DD-r2SCAN predicts that interstitial Ir in monoclinic HfO2 [P21/c] (net spin 1 μB at charge 0 and 0 μB at charge -1, in a metastable form at charge 0) (remark: one charge is never the lowest (negative U)) has a mass-weighted structural difference ΔQ = (Σ m_i ΔR_i²)^½ between charge states 0 and -1 of 2.86 amu^½ Å and a largest atomic displacement between the 0 and -1 charge states of 0.16 angstrom.

HSE06 gives a Cr-on-Si substitution (Cr_Si) in β-Si₃N₄ (net spin 2 μB at charge 0 and 3 μB at charge -1) a mass-weighted structural difference ΔQ = (Σ m_i ΔR_i²)^½ between charge states 0 and -1 of 1.20 amu^½ Å and a largest atomic displacement between the 0 and -1 charge states of 0.13 angstrom.